Computed values

Al2Ga2As3Sb (1.12 µm, 1e15 cm⁻³ doping) | VASP (mBJ) | VBR 40.8 V | threshold energy for electron-initiated impact ionization 2.75 eV | electron drift velocity at the breakdown field 0.472 10⁷ cm/s
AlAs (0.8 µm, 5e15 cm⁻³ doping) | VASP (PBE) | VBR 34.4 V | threshold energy for electron-initiated impact ionization 2.98 eV | electron drift velocity at the breakdown field 0.717 10⁷ cm/s
In4AsP3 (1.7 µm, 1e15 cm⁻³ doping) | VASP (mBJ) | VBR 70.0 V | log10(J_tunnel) at VBR -13.7 A/cm² | threshold energy for electron-initiated impact ionization 3.18 eV | electron drift velocity at the breakdown field 0.521 10⁷ cm/s
Al4As3Sb (1 µm, 1e15 cm⁻³ doping) | VASP (mBJ) | VBR 48.0 V | threshold energy for electron-initiated impact ionization 3.15 eV | electric field at αp = 10⁴ cm⁻¹ 0.590 MV/cm
InP (1.55 µm, 1e15 cm⁻³ doping) | VASP (PBE) | VBR 51.4 V | log10(J_tunnel) at VBR 1.00 A/cm² | threshold energy for electron-initiated impact ionization 2.79 eV | electron drift velocity at the breakdown field 0.644 10⁷ cm/s
10 µm of 3C-AlN, doped to 2e16 cm⁻³ | VASP (mBJ) | VBR 2580 V | peak field Epk at the breakdown voltage 4.73 MV/cm | log10(J_tunnel) at VBR -16.7 A/cm² | electron drift velocity at the breakdown field 0.864 10⁷ cm/s
10 µm thick 3C-C layer with a doping concentration of 5 × 10¹⁵ cm⁻³ | VASP (mBJ) | VBR 2100 V | electron drift velocity at the breakdown field 1.76 10⁷ cm/s | hole impact ionization threshold energy 7.11 eV
AlGa3As2P2 (1.5 µm, 1e15 cm⁻³ doping) | VASP (mBJ) | VBR 73.7 V | threshold energy for electron-initiated impact ionization 3.23 eV
Al3GaAs3P (1.4 µm, 1e15 cm⁻³ doping) | VASP (PBE) | VBR 58.2 V | threshold energy for electron-initiated impact ionization 2.72 eV
1 µm of Al3GaAs4, doped to 1e15 cm⁻³ | VASP (mBJ) | VBR 46.2 V | threshold energy for electron-initiated impact ionization 3.36 eV
20 µm of 2H-BP, doped to 3e15 cm⁻³ | Quantum ESPRESSO (PBE) | VBR 633 V | peak field Epk at the breakdown voltage 0.872 MV/cm | electric field for an electron ionisation coefficient of 10⁴ cm⁻¹ 1.13 MV/cm | electron drift velocity at the breakdown field 1.04 10⁷ cm/s
Al4AsSb3 (1.5 µm, 1e15 cm⁻³ doping) | VASP (PBE) | VBR 44.2 V | log10(J_tunnel) at VBR -15 A/cm² | electron drift velocity at the breakdown field 0.571 10⁷ cm/s | electric field at αp = 10⁴ cm⁻¹ 0.365 MV/cm